First-principles data

MgAl2Se4 (I422)
functional: PET-OMat-S+D3(BJ) (machine-learned potential)
wavenumber of the lowest-lying optical phonon at the Brillouin zone centre (negative if imaginary): -109.4 cm-1

SnSi₇ (R3), under biaxial strain of +4.5% in the (0001) plane
functional: MACE-MPA-0 (machine-learned potential)
strain energy: 30.25 meV per atom
mean in-plane stress (negative in compression): 5.096 GPa

MnFeZn₄ (P4/mmm), +0.8% [100] uniaxial strain
functional: HISS
net spin moment: 1.19 μB/atom

Na₂BaSrBi₂ (P4̄m2)
functional: PBEsol+D3
mean atomic volume: 39.0 Å^3/atom